Calculated properties

Within PBEsol, the (110) surface of Li$_{2}$MgTl [#225] (4.7 Å thick) is found to have a surface energy per unit area of 0.6 J/m².
Within PBE, the (010) surface of Pb$_{2}$Bi$_{2}$Te$_{5}$ [#8] (12.7 Å thick) (remark: doubtful: it includes the strain energy of another functional's geometry) is found to have a surface energy per unit area of 0.1 J/m².
Within PBEsol+D3(BJ), the (100) surface of NaAgO2 [C2/m] (11.2 Å film) (remark: doubtful: it includes the strain energy of another functional's geometry) is found to have a surface energy per unit area of 0.7 J/m².
The (100) surface of VMnP [#129] (8.7 Å thick) was studied in PBE (remark: doubtful), where its surface energy per unit area equals 2.1 J/m².
The (001) surface of fcc copper (8.9 Å thick) was studied in PBEsol, where its surface energy per unit area equals 1.8 J/m². In the lab, Cu (Fm-3m) shows a mean surface energy of 1.7 J/m² (solid-vapor).
Within PET-OMAD-S (machine-learned potential), the (110) surface of rock-salt columbium carbide [#225] (7.9 Å thick) is found to have a surface energy per unit area of 3.2 J/m². Experiment gives NbC (Fm-3m) a mean surface energy of 2.35 J/m².
The (100) surface of PdCu$_{5}$ [#12] (19.0 Å thick) was studied in PET-MAD-S 1.6 (machine-learned potential), where its surface energy per unit area equals 1.7 J/m².
The (10$\bar{1}$0) surface of PdNi [#166] (4.6 Å thick) was studied in PBEsol, where its surface energy per unit area equals 2.0 J/m².
Within LDA, the (11$\bar{2}$0) surface of In$_{3}$NAs$_{2}$ [#156] (6.0 Å thick) is found to have a surface energy per unit area of 0.6 J/m².
The (11$\bar{2}$0) surface of MgZn$_{2}$S$_{3}$ [#160] (3.8 Å thick) was studied in PBEsol, where its surface energy per unit area equals 0.4 J/m².
Within PBEsol, the (11-20) surface of GaBN2 [P3m1] (7.2 Å film) is found to have a surface energy per unit area of 0.7 J/m².
The (010) surface of WMoGe2Si2 [Amm2] (9.3 Å film) was studied in PBE, where its surface energy per unit area equals 1.9 J/m².
The (010) surface of HfPdSi [#62] (5.8 Å thick) was studied in AM05 (remark: doubtful: it includes the strain energy of another functional's geometry), where its surface energy per unit area equals 2.6 J/m².
The (110) surface of Ti$_{2}$HfCN$_{2}$ [#139] (8.9 Å thick) was studied in PBE, where its surface energy per unit area equals 1.2 J/m².
The (010) surface of orthorhombic Sr2Si [Pnma] (10.3 Å film) was studied in PBEsol (remark: doubtful: it includes the strain energy of another functional's geometry), where its surface energy per unit area equals 0.6 J/m².
The (111) surface of cubic strontium difluoride [#225] (6.6 Å thick) was studied in WC (remark: doubtful: it includes the strain energy of another functional's geometry), where its surface energy per unit area equals 0.4 J/m². When it is measured, the surface energy is 0.42 J/m² (single crystal, (111) face, cleavage).
The (100) surface of barium metatantalate [#55] (12.2 Å thick) was studied in SevenNet-l3i5+D3(BJ) (machine-learned potential), where its surface energy per unit area equals 1.0 J/m².
Within PET-OMat-S (machine-learned potential), the (001) surface of silver diphosphide [#14] (18.1 Å thick) is found to have a surface energy per unit area of 0.9 J/m².
Within PET-OMat-S (machine-learned potential), the (100) surface of ScVGe$_{2}$ [#31] (5.6 Å thick) is found to have a surface energy per unit area of 1.1 J/m².
The (100) surface of strontium pernitride [#139] (13.5 Å thick) was studied in PET-OMAD-S (machine-learned potential), where its surface energy per unit area equals 0.6 J/m².
Within SevenNet-l3i5 (machine-learned potential), the (001) surface of gamma-tin difluoride [#92] (8.2 Å thick) is found to have a surface energy per unit area of 0.0 J/m².
The (110) surface of anatase titanium(IV) oxide (4.0 Å thick) was studied in RPBE (remark: doubtful: it includes the strain energy of another functional's geometry), where its surface energy per unit area equals 1.2 J/m². Experimentally, TiO2 (anatase, I41/amd) has a mean surface energy of 0.74 J/m² (anhydrous surface).
Within LDA, the (110) surface of MnNiAl$_{2}$ [#123] (5.9 Å thick) (remark: doubtful: it includes the strain energy of another functional's geometry) is found to have a surface energy per unit area of 2.3 J/m².
Within AM05, the (11$\bar{2}$0) surface of dicesium oxide [#166] (10.7 Å thick) is found to have a surface energy per unit area of 0.2 J/m².